When substitutional scandium in diamond cubic silicon in Fd3̄m (q = -1) is calculated with r2SCAN (remark: such values missed their lab check; one k-point can split like atoms by about 0.3 eV; the frozen core may make Si's shifts 10 to 20% too large), the Si 2p ΔBE (initial state, defective minus perfect crystal, 4-atom average at 2.6 Å from the defect center) is -1.21 eV and the Si 2p ΔBE (initial state, defective minus perfect crystal, 12-atom average at 3.9 Å from the defect center) is -0.27 eV.
We ran r2SCAN on a silicon self-interstitial in quartz (silicon dioxide) in P3₂21 (q = +2) (remark: such values missed their lab check; the frozen core may make Si's shifts 10 to 20% too large) and found that its initial-state Si 2p core-level binding energy shift relative to the pristine crystal for an atom 4.1 Å from the defect center is 2.18 eV, its initial-state Si 2p core-level binding energy shift relative to the pristine crystal for an atom 4.6 Å from the defect center is 2.17 eV and its initial-state Si 2p core-level binding energy shift relative to the pristine crystal for an atom 4.7 Å from the defect center is 2.23 eV.
We ran r2SCAN on the oxygen-oxygen pair (O_C–O_C) in 4H-silicon carbide in P6₃mc (4H polytype, 0 charge state, C site with 4 Si neighbors at 1.88–1.90 Å) (remark: such values missed their lab check; the frozen core may make Si's shifts 10 to 20% too large) and found that its initial-state Si 2p core-level binding energy shift relative to the pristine crystal for an atom 3.3 Å from the defect center is -0.36 eV and its initial-state Si 2p core-level binding energy shift relative to the pristine crystal for an atom 3.4 Å from the defect center is 0.91 eV.